Simulation summary

single F adatom on clean GaAs(110) / rev-vdW-DF2 (remark: the same calculation in r2SCAN+rVV10 missed its lab check on barriers) / adatom migration barrier for hopping in the most favourable direction 0.663 eV / ΔE$_{hop}$, second easiest direction 1.363 eV